First-principles data

We ran RPBE-D3//r2SCAN+rVV10 on CH3F adsorbed on Si(100)-(2×1), with one Cl on each dimer atom (coverage 0.85 per nm², intact) (remark: not checked against measurements) and found that its adsorption energy (negative if bound) is -0.14 eV.
When acetic acid adsorbed on amorphous Al2O3 with 7.2 OH per nm² (non-dissociative adsorption, θ = 0.90 nm⁻²) is calculated with RPA+rSE@PBEsol//r2SCAN+rVV10 (remark: not checked against measurements; one small patch, and a learned potential made the glass; the surface is metastable, as it has a lower form), the adsorption energy (negative if bound) is -1.33 eV.
When Ti(OiPr)4 adsorbed on hydroxylated monoclinic HfO2(-111), with 2.3 terminal OH and 2.3 bridging OH per nm² (coverage 0.57 per nm², intact) is calculated with ωB97M-V//r2SCAN+rVV10 (remark: not checked against measurements), the adsorption energy (negative if bound) is -3.58 eV.
We ran rev-vdW-DF2//r2SCAN+rVV10 on RuCp2 adsorbed on Ge(100)-(2×1), with one Cl on each dimer atom (non-dissociative adsorption, θ = 0.78 nm⁻²) (remark: not checked against measurements; the gap nearly closes, so it's sensitive to the cell and method) and found that its adsorption energy (negative if bound) is -0.51 eV.
We ran RPBE-D3//r2SCAN+rVV10 on AlMe2(OiPr) adsorbed on hydroxylated monoclinic ZrO2(-111), with 4.5 bridging OH per nm² (non-dissociative adsorption, θ = 0.75 nm⁻²) (remark: not checked against measurements; counts from the monomer, though the vapour can be largely dimers; a bond of the surface opens) and found that its adsorption energy (negative if bound) is -2.68 eV.
When HfCl$_4$/NiO(100), clean surface (non-dissociative adsorption, θ = 0.73 nm⁻²) is calculated with RPBE-D3//r2SCAN+rVV10 (remark: not checked against measurements; no Hubbard U), the adsorption energy (negative if bound) is -2.30 eV.
When AlCl₃ on TiN(111) with surface NH groups at full coverage in the next nitrogen lattice positions (coverage 1.08 per nm², intact) is calculated with r2SCAN+rVV10 (remark: not checked against measurements; an idealized termination; counts from the monomer, though the vapour can be largely dimers; a bond of the surface opens), the adsorption energy (negative if bound) is -2.37 eV.
When H$_2$O on β-Ga$_2$O$_3$(010) with a fluorinated surface of 2.9 terminal and 8.7 bridging F per nm² (non-dissociative adsorption, θ = 0.73 nm⁻²) is calculated with HSE06-D3//r2SCAN+rVV10 (remark: not checked against measurements; the surface is metastable, as it has a lower form), the adsorption energy (negative if bound) is -1.58 eV.